DFT results

Calculations on Ir₂Ni₃ in I4/mmm with DFT-PBEsol yield a density of electronic states g(E) within roughly 0.4 eV on either side of the Fermi level of 1.560 states/eV per atom.

Calculations on Al₂CoIr in P4/mmm (superlattice with 2/2 periodicity) with DFT-PBEsol (remark: doubtful: the average over energy may be far from the value at the Fermi level itself, and can even change the other way) yield a density of electronic states g(E) within roughly 0.4 eV on either side of the Fermi level of 0.330 states/eV per atom.

With DFT-r2SCAN, we obtain for Y2GaSn2 in Immm a density of electronic states g(E) within roughly 0.4 eV on either side of the Fermi level of 0.477 states/eV per atom.

Calculations on As₂Ca₂Eu₂O in I4/mmm (superlattice with 1/1 periodicity) with PBEsol+SOC yield a density of electronic states g(E) within roughly 0.4 eV on either side of the Fermi level of 1.575 states/eV per atom, a maximum site-projected spin moment of 6.563 μ_B and a magnitude of the largest atomic orbital magnetic moment of 0.278 μ_B.

With DFT-r2SCAN, we obtain for AlAsInN in P3m1 a density of electronic states g(E) within roughly 0.4 eV on either side of the Fermi level of 0.085 states/eV per atom.

Calculations on CdZn2BiSb in P3m1 (3 + 3 superlattice) with r2SCAN-L yield a density of electronic states g(E) within roughly 0.4 eV on either side of the Fermi level of 0.287 states/eV per atom.

In experiments on Co3Pt (phase not stated), the magnetic anisotropy constant is 2 MJ/m³ (298 K). With DFT (LDA), we obtain for Co3Pt in I4/mmm a density of electronic states g(E) within roughly 0.4 eV on either side of the Fermi level of 1.255 states/eV per atom, a spin polarization near E_F of -37.71 %, a maximum site-projected spin moment of 1.638 μ_B, a MAE per atom (> 0 for easy axis) of 0.019 meV/atom, a magnetocrystalline anisotropy energy per unit volume (positive values favor an easy axis) of 0.263 MJ/m³ and a M_orb for the most magnetic atomic species of 0.071 μ_B.

With DFT-r2SCAN, we obtain for AuPdSn₈ in P2/c (superlattice with 2/2 periodicity) a density of electronic states g(E) within roughly 0.4 eV on either side of the Fermi level of 0.375 states/eV per atom.

Calculations on TaTiCo2Pt2Al2 in Pmm2 (1 + 1 superlattice) with DFT-PBEsol yield a density of electronic states g(E) within roughly 0.4 eV on either side of the Fermi level of 0.758 states/eV per atom.

Calculations on MnNNi in P2₁2₁2 (superlattice with 2/2 periodicity) with DFT-PBEsol yield a density of electronic states g(E) within roughly 0.4 eV on either side of the Fermi level of 0.661 states/eV per atom, a spin polarization near E_F of -9.79 % and a maximum site-projected spin moment of 1.518 μ_B.

Calculations on MoPt2-type Pt₂V in Immm with vdW-DF-cx yield a density of electronic states g(E) within roughly 0.4 eV on either side of the Fermi level of 0.725 states/eV per atom.

With DFT-PBEsol, we obtain for AgCu₂Ir₂Nb₂Ru in Pmmm (superlattice with 1/1 periodicity) a density of electronic states g(E) within roughly 0.4 eV on either side of the Fermi level of 0.625 states/eV per atom.

With DFT-PBEsol, we obtain for VPt4 in I4/m a density of electronic states g(E) within roughly 0.4 eV on either side of the Fermi level of 1.136 states/eV per atom.

With LDA (VWN), we obtain for CoFeTa₄ in I422 a density of electronic states g(E) within roughly 0.4 eV on either side of the Fermi level of 1.053 states/eV per atom.

With LAK, we obtain for HfPbSn in C2/m (superlattice with 2/2 periodicity) a density of electronic states g(E) within roughly 0.4 eV on either side of the Fermi level of 0.375 states/eV per atom.

With DFT-r2SCAN, we obtain for As₂BaNiW in I4̄m2 a density of electronic states g(E) within roughly 0.4 eV on either side of the Fermi level of 0.635 states/eV per atom.